DFT results

Q: What does HSE06 give for Ag2 Ba1 Ge1 S2 Te2 (space group C2)?
A: The computed band gap Eg is 1.26 eV.

Q: What does HSE06 give for RuPtP (space group F-43m)?
A: The lowest zone-centre optic mode frequency (negative when imaginary) is 228.4 cm-1.

Task: estimate the PBEsol on HSE06 bands with spin–orbit coupling result for ordered Sn0.25Ge0.125Si0.625 (space group P-42m) (+1.5% uniaxial strain along [110]) (remark: doubtful).
Answer: orientation-averaged mobility of holes at 300 K 2313 cm²/(V s), longitudinal hole mobility μh (along the stress, T = 300 K) 464.8 cm²/(V s) and average hole mobility perpendicular to the stress at 300 K 3237 cm²/(V s)

Q: What does PBEsol give for Cl1 Pb1 Te1 Tl1 (space group R3m)?
A: The elastic constant C13 is 22.89 GPa, the elastic constant C33 is 40.13 GPa, the elastic constant C44 is 12.73 GPa, the Hill-averaged Poisson ratio is 0.340, the longitudinal sound velocity vl (polycrystalline) is 2.434 km s⁻¹ and the polycrystalline transverse sound velocity is 1.200 km s⁻¹.

Task: estimate the r2SCAN result for Cd3HgS2Te2 (space group R3m).
Answer: lowest zone-centre optic mode frequency (negative when imaginary) 18.26 cm-1 and 300 K lattice thermal conductivity (LTC) transverse to the c axis 1.471 W m-1 K-1

Task: estimate the r2SCAN result for Au2CrO2 (space group P-3m1) (+1% biaxial strain in the (0001) plane).
Answer: spin polarization P close to the Fermi level 85.00 %, maximum site-projected spin moment 2.436 Bohr magnetons, ΔE vs. the undeformed cell 2.306 meV atom⁻¹ and direction-averaged in-plane stress σip (positive for tension) 2.795 GPa

Q: What does PBEsol give for Br1 Na1 O2 Sr2 (space group R-3m)?
A: The E_form is -2.23 eV/atom.

Q: What does TM give for C3 Hf4 N1 (space group Cmmm)?
A: The E_form is -1.34 eV/atom.

Task: estimate the rev-vdW-DF2 result for HfMoS3Te (space group P3m1) (at 4 GPa).
Answer: lowest zone-centre optic mode frequency (negative when imaginary) 35.08 cm-1

Task: estimate the HISS result for Al1 Ga1 Po4 Sr1 (space group I222) (remark: without LO-TO splitting).
Answer: top zone-centre optical mode 303 cm-1

Q: What does LDA give for As1 Ga1 In2 Sb2 (space group P3m1)?
A: The E_form is -0.14 eV/atom.

Task: estimate the PBEsol result for ZnTi (space group P4/nmm).
Answer: computed band gap Eg 0.00 eV